rock-salt NbC [Fm-3m], (001) surface, 8.9 Å film | DFT (PBEsol) | work function φ: 3.66 eV [measured: NbC (Fm-3m): work function = 4.02 eV (298 K)]